## In-Ga-O in the amorphous phase (In:Ga at. ratio 2:1), O atom (bonded to 4 In; 2.58 Å from the defect) at interstitial H (charge -1; as a hydroxyl; nearest metals In at 2.4 Å, In at 2.5 Å, In at 2.6 Å, Ga at 2.8 Å and In at 3.1 Å)
HSE06 on r2SCAN geometries results
remark: such values missed their lab check; a learned potential made the glass; the structure isn't a minimum in HSE06; it may ionize in a larger cell; metals trap two of the electrons, and in HSE06 such forms are almost never as stable as charge +1
electric quadrupole coupling constant C_Q of the O-17 nucleus: -2.50 MHz

## amorphous Si3N4 with 4.3×10¹⁴ cm⁻² NH2 and 4.3×10¹⁴ cm⁻² NH, reaction Mo(CO)6 → MoC6O6(NH2)* (in which the surface's Si-N bond parts, with what it took from the surface in brackets) at a full inhibitor layer of butyltrihydroxysilane (bound by Si(nBu)(OH)3 + NH2* → SiC4H11O3* + NH3; 3.4 per nm²), less one molecule per cell,, 10 Pa gas pressure, 1.16 nm² cell
transition-state theory on ωB97M-V//r2SCAN+rVV10 results
remark: not checked against measurements; its edge-sharing tetrahedra may be unusually reactive; one patch of a glass that a learned potential made; the product can fall back, so it assumes a further step that takes 1 s; the reference layer relaxed to a lower form; the slab has a lower form; with estimated vibrations
log10(net TOF / s⁻¹) at 150 °C, without competing reactions: -20.1
log10(net TOF / s⁻¹) at 250 °C, without competing reactions: -17.5
log10(net TOF / s⁻¹) at 350 °C, without competing reactions: -16.8

## iridium (Fm-3m), under uniaxial tension along [210], all other stress components relaxed
DFT (r2SCAN) results
remark: this method missed its lab check; in r2SCAN an instability sets in before the peak
theoretical tensile strength, taken at the first true-stress peak: 32.9 GPa
normalised ideal strength σid/E: 0.058

## MoP (P-6m2), Ru migration by the vacancy mechanism, on P's site, paired with a vacancy of P
PBEsol on r2SCAN geometries results
remark: not checked against measurements; the host rearranges differently round the pair and the lone vacancy
binding energy of the solute–vacancy pair (positive values mean binding): 1.01 eV

## OH-terminated amorphous HfO2 (6.7 OH nm⁻²), reaction O-[C3H9Si]* + HfI4 → O-HfI3* + [C3H9Si]I at a full inhibitor layer of (dimethylamino)trimethylsilane (bound by SiMe3(NMe2) + H* → SiC3H9* + C2H7N; 2.5 per nm²), 1.19 nm² surface unit cell
HSE06-D3(BJ)//r2SCAN+rVV10 results
remark: not checked against measurements; from a constrained structure, not a true saddle; one patch of a glass that a learned potential made
TS energy relative to separated reactants: -0.63 eV
Ea from the adsorbed state: 0.94 eV

## Ni(Me-amd)2 adsorbed on Ni(111), Me-amd: N,N'-dimethylacetamidinate
rev-vdW-DF2 results
remark: this method missed its lab check on binding energies
harmonic Gibbs free energy of adsorption at 10 Pa and 200 °C: -1.40 eV
harmonic Gibbs free energy of adsorption at 10 Pa and 300 °C: -0.98 eV
harmonic Gibbs free energy of adsorption at 10 Pa and 400 °C: -0.57 eV

## amorphous Ga2O3, Ga atom (neighbours O at 1.86, 1.92 and 1.94 Å; H at 1.54 Å; nearest metal Ga at 3.16 Å; 1.54 Å from the defect) at an O vacancy holding one H (charge +1; as H on metal; the missing O was bonded to 3 Ga; nearest metals Ga at 1.7 Å, Ga at 2.5 Å, Ga at 2.6 Å, Ga at 3.6 Å and Ga at 3.6 Å)
HSE06 ΔSCF on r2SCAN geometries results
remark: not checked against measurements; a learned potential made the glass; includes a lasting rearrangement of the glass; without the cell's charged background, about 0.2 eV higher per unit of positive charge
Ga 2p XPS binding energy shift vs. the mean over Ga atoms in the defect-free film: 0.10 eV

## CH2CO adsorbed on Ru(10-15)
optB88-vdW//rev-vdW-DF2 results
remark: the same calculation in rev-vdW-DF2 missed its lab check
adsorption energy ΔE_ads (exothermic negative): -2.29 eV
formation energy E_f with respect to gaseous CH4, H2O and H2: 1.49 eV

## AlMe2Cl adsorbed on GaN(0001), with three Cl for every four top Ga atoms, adsorbed as the whole molecule, 0.95 per square nanometre
RPBE-D3//r2SCAN+rVV10 results
remark: not checked against measurements; the slab has an unscreened polarization field; counts from the monomer, though the vapour can be largely dimers; at best metastable, as a reacted form is lower in r2SCAN+rVV10; a bond of the surface opens
adsorbate binding energy Eb (more negative = stronger binding): -0.49 eV

## C54 TiSi2 (Fddd), Pd migration by the vacancy mechanism, path: the lowest for long-range travel, on Ti's site, paired with a vacancy of Ti
DFT-PBEsol results
remark: a rival form or path lies close; not checked against measurements
activation energy for migration under hydrostatic strain, volume change -1.5%: 4.472 eV
activation energy for migration under hydrostatic strain, volume change +1.5%: 4.235 eV
activation energy for migration under -2% biaxial strain in the (001) plane: 4.555 eV
activation energy for migration under +2% biaxial strain in the (001) plane: 4.064 eV
activation energy for migration with uniaxial stress along [100] giving -1% strain: 4.417 eV
activation energy for migration with uniaxial stress along [100] giving +1% strain: 4.277 eV

## an isolated pair of neutral Zn and Xe atoms, lowest electronic state found, spin-unrestricted
scalar-relativistic r2SCAN results
mean-square total spin ⟨S²⟩ at a distance of 2.2 Å: 0.00
mean-square total spin ⟨S²⟩ at a distance of 2.4 Å: 0.00
mean-square total spin ⟨S²⟩ at a distance of 2.6 Å: 0.00
mean-square total spin ⟨S²⟩ at a distance of 2.8 Å: 0.00
mean-square total spin ⟨S²⟩ at a distance of 3 Å: 0.00
mean-square total spin ⟨S²⟩ at a distance of 3.25 Å: 0.00

## Rh-on-Rh(111) thermal ALD (CpRh(cod) → O2 → CH3OH), doses: 10 Pa for 2 s then 100 Pa for 10 s then 100 Pa for 10 s, with 5 s purges, cod: 1,5-cyclooctadiene
a mean-field microkinetic model on r2SCAN+rVV10//rev-vdW-DF2 (worse than guessing on published processes) results
remark: this model missed its lab check; the model has no sink for the precursor's carbon, so any that stays limits growth; the slab's lower magnetic state isn't used; no growth of Rh, with solid C favoured; that may be false, as this functional puts deposition too far uphill
net Rh GPC at 100 °C: 0.00 atoms/nm²

## reduced-density amorphous InGaZnO4 (ρ = 5.24 g cm⁻³), Ga atom (bonded to 4 O; 2.89 Å from the defect) at an O vacancy holding one H (charge +1; as H on metal; the missing O was bonded to 1 In, 1 Ga and 1 Zn; nearest metals Zn at 1.9 Å, In at 2.2 Å, Zn at 2.7 Å, Ga at 2.9 Å and In at 3.2 Å)
DFT (r2SCAN) results
remark: not checked against measurements; a learned potential made the glass; without the cell's charged background, about 0.2 eV higher per unit of positive charge; with the core hole its sign may differ
initial-state contribution to the Ga 1s binding energy shift from the average over Ga atoms in the defect-free film: 0.38 eV
Ga 1s binding energy shift without final-state effects, relative to the same atom in the absence of the defect: 0.16 eV

## pair of neutral Al and Rb atoms in vacuum, lowest electronic state found, unrestricted calculation
scalar-relativistic Hartree-Fock results
remark: unlike r2SCAN's
N↑ − N↓ at 0.4 Å separation: 4
N↑ − N↓ at 0.5 Å separation: 4
N↑ − N↓ at 0.7 Å separation: 2
N↑ − N↓ at 0.8 Å separation: 2

## silicon-I, substitutional Au, spin magnetic moments of 2 and 1 μB in charge states +1 and 0, respectively
DD-r2SCAN results
remark: the spin is unsure
donor level (1+/0) above Ev: 0.27 eV
donor level (1+/0) below Ec: 0.88 eV
lab value: Si (Fd-3m): defect level above the valence band = 0.35 eV (for Au, deep donor), defect level below the conduction band = 0.77 eV (for Au, 300 K, donor)

## process CdS(g) + e⁻ → Cd⁺(g) + S(g) + 2e⁻
r2SCAN-D4//ωB97X-D3(BJ) results
remark: not checked against measurements
thermodynamic energy threshold E_thr at 0 K: 10.03 eV

## splitting of surface-bound BCl into adsorbed boron and chlorine atoms on Mo(110)
rev-vdW-DF2 results
remark: this method missed its lab check
energy barrier for the surface reaction from the adsorbed initial state: 0.37 eV

## amorphous SiO2 with 4.1 OH per nm², tricarbonyl(2,3-dimethylbutadiene)ruthenium adsorbed on a full inhibitor layer of butylphosphonic acid (bound by BuPO3H2 + OH* → PC4H10O3* + H2O; 3.4 per nm²), 1.45 nm² cell
rev-vdW-DF2//r2SCAN+rVV10 results
remark: not checked against measurements; one patch of a glass that a learned potential made; the slab has a lower form
molecular adsorption energy, E(surface + molecule) − E(surface) − E(molecule): -0.68 eV

## Au(111) substrate with a pseudomorphic Rh coating
rev-vdW-DF2 results
remark: the same calculation in r2SCAN+rVV10 missed its lab check on wetting
wetting energy per atom for monolayer 1 (relative to unstrained bulk metal, negative if wetting is favorable): 1.10 eV
energy cost per atom of growing monolayer 2 from strain-free bulk metal: 0.10 eV
energy cost per atom of growing monolayer 3 from strain-free bulk metal: 0.22 eV
surface energy change Δγ at 1 ML, with the film metal referenced to its bulk: 2.39 J/m²
mean adatom binding energy in the first ML, gas-phase atom reference (positive = bound): 5.01 eV
energy per atom to bury the first monolayer beneath the top substrate layer: -0.53 eV

## CH3CHCHC(CH3)O/RuAl(100) (Al-terminated)
optB88-vdW//rev-vdW-DF2 results
remark: the same calculation in rev-vdW-DF2 missed its lab check on binding energies
harmonic Gibbs free energy of adsorption at 10 Pa and 200 °C: -1.37 eV
harmonic Gibbs free energy of adsorption at 10 Pa and 300 °C: -1.07 eV
harmonic Gibbs free energy of adsorption at 10 Pa and 400 °C: -0.77 eV

## amorphous In-Ga-Zn oxide (In:Ga:Zn = 1:3:2), Ga atom (bonded to 4 O at 1.82 to 1.84 Å), defect-free, quenched sample 5
DFT (r2SCAN) results
remark: such values missed their lab check; a learned potential made the glass
NQCC C_Q for Ga-71: 6.1 MHz
EFG asymmetry parameter η: 0.75

## cobalt (P63/mmc), B diffusing interstitially, ferromagnetic, in the fastest direction, within the (001) plane
r2SCAN + harmonic transition-state theory on rescaled RPBE geometries and vibrations results
remark: the same calculation in RPBE missed its lab check on diffusivities; this functional tends to overestimate metals' moments
log10 diffusivity (m²/s, T = 100 °C): -17.0
log10 diffusivity (m²/s, T = 400 °C): -12.0
log10 diffusivity (m²/s, T = 800 °C): -9.7
diffusion activation energy Q (from the slope of the Arrhenius plot at 400 °C): 0.84 eV
log10 D0 (D0 in m²/s, T = 400 °C): -5.7

## molybdenum disilicide (I4/mmm), Ti at the Mo position, rich conditions defined by equilibrium with the elemental solids or by vacancy formation energies falling to zero, other intermetallic or compound phases disregarded
PBEsol on r2SCAN geometries results
remark: not checked against measurements; may not be converged with the cell's size
solution energy of Ti under Mo-rich conditions, relative to bulk Ti: 0.28 eV
solution energy of Ti under Si-rich conditions, relative to bulk Ti: -1.53 eV

## gold (Fm-3m), interstitial C at the intrinsic stacking fault on (111), with respect to its lowest-energy site in the bulk
PBEsol on rescaled r2SCAN geometries (VASP) results
remark: not checked against measurements
relative energy of the site adjacent to 6 gold atoms at a distance of 0.0 Å from the middle of the fault: -0.404 eV